We ran r²SCAN ΔSCF on r²SCAN+rVV10 geometries on a surface Ir atom (bonded to 9 Ir, and to I and Hf of the adsorbate; 0.1 Å above the adsorbate-free surface's top heavy atom; one of 3 alike) beside intact adsorbed HfI4 on clean Ir(111) (coverage 0.98 × 10¹⁴ cm⁻²) (remark: its lab check passed, but had no case like this; partly dissociated, with a bond stretched by over 18%; at best metastable, as a reacted form is lower) and found that its EB(Ir 4f7/2) (EF = 0, calibrated to one experimental line) is 60.42 eV, its Ir 4f7/2 core-level shift with respect to the substrate line is -0.39 eV, its initial-state Ir 4f7/2 chemical shift referenced to the substrate signal is -0.43 eV and its Ir 4f7/2 core-level shift from the substrate line (final-state part only) is 0.04 eV.